Computed values

Calculations on hafnium substituting for yttrium in cubic Y2O3 (Ia-3, no. 206) (charge 0, spin 1/2, on the Y site with 6 O at a mean 2.28 Å, about C1 symmetry, nucleus: Y with 6 O at 2.27 to 2.36 Å, 3.82 Å from the atom with the most spin) with DFT-HSE06 (remark: hardly checked against measurements for such a metal; the orbital term is left out, and may be large; the isotropic part lacks core polarization) yield a smallest-magnitude principal component of A(⁸⁹Y) of -27.6 MHz, an yttrium-89 principal hyperfine coupling of intermediate magnitude of -27.6 MHz and a ⁸⁹Y principal hyperfine coupling constant (largest in magnitude) of -31.7 MHz.